Simulation summary

Formula, Case, Functional, Remark, ¹⁷O quadrupolar coupling constant C_Q [MHz]
amorphous InGaZnO4, "O atom (bonded to 2 In and 1 Ga at 1.97 to 2.08 Å), defect-free, melt-quenched sample 2", r2SCAN with semicore states, such values missed their lab check; a learned potential made the glass, 3.50